Simulation summary

Pb(C3H4N2)(H2O)4²⁺ (aq), roughly square pyramidal, singlet, ligand bound by 1 ring N, protonated at ring N; ligand, in any protonation state: pyrazole by B3LYP-D4/C-PCM with no outer waters => bond distance between the lead centre and the N donor in the ligand ring 2.492 Å, d_min(Pb–OH2) 2.515 Å, length of the longest lead–water bond 2.800 Å